Calculated properties

compound & space group & case & theory & remark & result \\
\hline
TiSi2 (titanium silicide) & Fddd, no. 70 & P hopping between interstitial positions, in its equilibrium configuration P kicks out a host Si and occupies its site, along the fastest diffusion direction [100], axes chosen with a shortest and c longest & PBEsol + harmonic transition-state theory on rescaled r2SCAN geometries and vibrations & not checked against measurements; a lower, broken-up form of the interstitial isn't counted; one saddle of the network is mostly a move of host atoms, with an assumed prefactor; an unconverged hop may be higher; the path seems to pass a lower site, so the real barrier is higher; most of the impurity would be trapped at vacancies, so a measured diffusivity would be lower & common logarithm of the diffusion constant in m² s⁻¹ at 100 °C -10.1; common logarithm of the diffusion constant in m² s⁻¹ at 400 °C -9.2; common logarithm of the diffusion constant in m² s⁻¹ at 800 °C -8.8; Arrhenius activation energy Ea of diffusion at 400 °C 0.14 eV; log₁₀ of the diffusivity prefactor in m²/s at 400 °C -8.1 \\
uncovered Ru(0001) surface & - & reaction Ta(NMe2)5 → Ta(NMe2)4* + NMe2* (dissociative adsorption), surface supercell of 1.01 nm² & r2SCAN+rVV10 & other bonds change too & ΔE_ZPE of the product state, referenced to the separated reactants -0.04 eV \\
SiH2Cl2 on trimethylsilylated α-cristobalite SiO2(101) (2.4 OSiMe3 and 2.4 OH per nm²) & - & molecular adsorption, coverage 0.61 nm⁻² & rev-vdW-DF2//r2SCAN+rVV10 & not checked against measurements; distant slab atoms move, so it may depend on the cell's size; one of several forms of this termination & adsorption energy (negative if bound) -0.38 eV \\
Ga2O3 in the amorphous phase & - & Ga atom (bonded to 5 O; 3.89 Å from the defect) at interstitial H (charge -1; as a hydroxyl; nearest metals Ga at 2.4 Å, Ga at 2.4 Å, Ga at 2.8 Å, Ga at 3.0 Å and Ga at 3.3 Å) & DFT-r2SCAN & not checked against measurements; a learned potential made the glass; metals trap two of the electrons, and in HSE06 such forms are almost never as stable as charge +1; includes a lasting rearrangement of the glass; without the cell's charged background, about 0.2 eV higher per unit of positive charge; with the core hole its sign may differ & initial-state Ga 1s core-level shift (CLS) from the mean Ga binding energy in the defect-free film 0.39 eV; defect-induced initial-state shift in the Ga 1s binding energy of the same atom -0.09 eV \\
clean (-111) face of HfO2 in the monoclinic phase & - & surface Hf atom (bonded to 5 O, and to 2 F of the adsorbate; 0.4 Å below the adsorbate-free surface's top heavy atom) beside reacted XeF2 (split into Xe (on Hf) and 2 × F (on Hf)), at a coverage of 0.76/nm² & r2SCAN+rVV10 & other products may be lower & shortest Hf–O bond length 1.99 angstrom; maximum Hf–O bond length 2.51 angstrom; shortest Hf–F bond length to the adsorbate 1.90 angstrom; max. Hf-F bond length (substrate-adsorbate) 2.37 angstrom \\
the gas-phase dissociative ionization e⁻ + GaClBr → GaCl + Br⁺ + 2 e⁻ & - & - & r2SCAN-D4//ωB97X-D3(BJ) & not checked against measurements & 0 K thermochemical limit for the reaction 13.55 eV \\
InGaZnO4 (indium gallium zinc oxide) & P2/m, no. 10 & Pt(Ga), cation-ordered phase, lowest-total-energy configuration at each defect charge & DFT-r2SCAN & the supercell may bias an open shell's anisotropy; not checked against measurements & minimum principal component of the elastic dipole tensor for q = 0 (positive = expansive) 2.9 eV; intermediate principal elastic dipole component, charge 0 (sign convention: positive = expansive) 5.7 eV; largest principal value of the elastic dipole tensor in charge state 0 (positive for lattice expansion) 13.0 eV \\
non-crystalline In–Ga–Zn oxide with [In]:[Ga]:[Zn] = 1:3:2 & - & Zn atom (neighbours O at 1.94, 1.94, 1.98 and 2.07 Å; nearest metal Ga at 2.97 Å; 2.38 Å from the defect) at interstitial H (charge +1; as a hydroxyl; nearest metals Zn at 2.4 Å, Zn at 2.5 Å, In at 2.6 Å, Zn at 2.7 Å and Zn at 3.0 Å) & HSE06 on r2SCAN geometries & such values missed their lab check; a learned potential made the glass & ⁶⁷Zn quadrupolar coupling constant C_Q -18.9 MHz; quadrupolar asymmetry parameter ηQ 0.74 \\
Si(100)-(2×1), with one NH2 and one H on each dimer, and every NH2 on the same side of the row & - & recoil ejection of Si(NH2) from the surface, single trajectory, recoil energy 8.5 eV, whole Si(NH2) group kicked along the outward surface normal, 3 Si–Si bonds to the surface, group's Si atom 2.25 Å below the topmost atom, 1.18 nm² cell, 0 K & r2SCAN molecular dynamics & - & magnetic moment enclosed by the atom-centred spheres of the Si(NH2) at a simulation time of 107.12 fs 0.16 μB; magnetic moment enclosed by the atom-centred spheres of the Si(NH2) at a simulation time of 137.97 fs 0.24 μB \\
NiAl(110) (clean surface) & - & F atom (in CF2; bonded to C; one of 2 alike) of reacted CF3 (split into CF2 (on Ni) and F (on Al)), at a coverage of 1.08/nm² & r2SCAN ΔSCF on r2SCAN+rVV10 geometries & not checked against measurements; other products may be lower & F 1s XPS chemical shift referenced to F bonded to H in the free HF molecule after addition of the adsorbate-free surface's work function -2.60 eV; initial-state contribution to the F 1s core-level shift relative to F bonded to H in gas-phase HF, with the work function of the adsorbate-free surface added 2.30 eV; F 1s core-level shift minus its initial-state part, both relative to F bonded to H in gas-phase HF and with the adsorbate-free surface work function added -4.90 eV \\
disordered RuO2 layer on Ru(0001), with 3.8 OH per nm² (a model of ruthenium's native oxide) & - & reaction O-[C3H9Si]* + HfCl4 → O-HfCl3* + [C3H9Si]Cl at a full inhibitor layer of (dimethylamino)trimethylsilane (bound by SiMe3(NMe2) + H* → SiC3H9* + C2H7N; 2.5 per nm²), 1.57 nm² cell & r2SCAN+rVV10 & one patch of a glass that a learned potential made & d(Si–Cl) of the reacting pair at the TS 2.38 angstrom; d(Hf–O) of the reacting pair at the TS 2.14 angstrom; d(Si–O) of the reacting pair at the TS 2.10 angstrom; d(Hf–Cl) of the reacting pair at the TS 2.57 angstrom \\
gaseous RuF3 & - & name: ruthenium trifluoride & ωB97M-V//ωB97X-D3(BJ) & - & weight of Ru-centered 4d orbitals in the vertical-ionization hole orbital 78 %; weight of F-centered 2p orbitals in the vertical-ionization hole orbital 21 %; RMS radius of the orbital vacated by vertical ionization 1.2 angstrom \\